DFT results

Y2Pd5Pt5 in Pmmm by DFT (r2SCAN) → mean Bader basin volume (Y) 15.4 Å³, mean Bader basin volume (Pd) 16.9 Å³, mean Bader basin volume (Pt) 19.8 Å³
high-pressure clinoenstatite (magnesium metasilicate) in #15 by DFT (r2SCAN) → mean Bader basin volume (Mg) 4.7 Å³, mean Bader basin volume (Si) 2.8 Å³, mean Bader basin volume (O) 14.3 Å³